DFT results

r²SCAN run on Ta3CN2 [Amm2] finished: wavenumber of the lowest-lying optical phonon at the Brillouin zone centre (negative if imaginary) = 131.3 cm^-1
GGA-PBEsol run on MnFe₇ [Fm3̄m] (remark: doubtful) finished: wavenumber of the lowest-lying optical phonon at the Brillouin zone centre (negative if imaginary) = 131.4 cm^-1
SevenNet-l3i5+D3(BJ) (machine-learned potential) run on alpha-As2Te3 [C2/m], -1.5% uniaxial strain along [001] finished: wavenumber of the lowest-lying optical phonon at the Brillouin zone centre (negative if imaginary) = 36.26 cm^-1
optB88-vdW run on ordered Ba₀.₅Ca₀.₅As [P6̄m2] finished: wavenumber of the lowest-lying optical phonon at the Brillouin zone centre (negative if imaginary) = 93.74 cm^-1